DFT results

PBE+D3(BJ) predicts that a 2D slab of Pt4Se7Te (No. 8) (1 layer) (remark: doubtful: the gap is so narrow that the bands may be crossed or inverted) has a calculated band-gap energy of 0.10 eV.

PBEsol predicts that ZrHfCN (No. 156) has a calculated band-gap energy of 0.00 eV.

r2SCAN predicts that the (11-20) surface of Ge3C (P3m1) (7.2 Å film) has a calculated band-gap energy of 0.18 eV.

When ZnSe (F-43m) is measured, the band gap is 2.67 eV (cubic, 300 K). r2SCAN+D3(BJ) predicts that ZnSe (zinc selenide) has a calculated band-gap energy of 1.94 eV.

PBEsol predicts that Al4GaP5(11-20) (No. 160) (5.8 Å film) has a calculated band-gap energy of 0.37 eV.

r2SCAN gives TiGeSi (No. 14) a calculated band-gap energy of 0.00 eV.

PBEsol predicts that the (010) surface of CaZn3O4 (Amm2) (7.8 Å film) (remark: doubtful: the cell's symmetry or starting geometry may have kept it from a lower structure) has a calculated band-gap energy of 0.00 eV.

HSE06@PBE predicts that SnSi2O6 (No. 21) has a calculated band-gap energy of 5.15 eV.

In the lab, bulk Co (A1, Fm-3m) shows a band gap of 0 eV (metallic, no gap). vdW-DF-cx gives the (001) surface of Co (Fm-3m) (3.5 Å film) a calculated band-gap energy of 0.00 eV.

HSE06@PBE gives orthorhombic barium chloride(010) (4.7 Å film) a calculated band-gap energy of 7.09 eV.

r2SCAN predicts that the (010) surface of HfTiSi2 (Pmc21) (15.4 Å film) has a calculated band-gap energy of 0.00 eV.

PBE predicts that Al2PAs(11-20) (No. 156) (11.8 Å film) has a calculated band-gap energy of 1.61 eV.